Simulation summary

mBEEF predicts that InPt₄(100) surface (space group I4/m) (film thickness 12.5 Å) has a WF of 5.19 eV. rev-vdW-DF2 gives Ir₂Sc₃Mg(110) surface (space group P4/mmm) (film thickness 8.8 Å) a WF of 3.86 eV. r²SCAN+SOC predicts that GaZnCuIr(100) surface (space group I4̄m2) (film thickness 7.6 Å) has a WF of 4.52 eV. r²SCAN+SOC gives the (100) surface of GeSiCSn (space group Pmm2) (16.2 Å film) (remark: doubtful) a WF of 4.82 eV.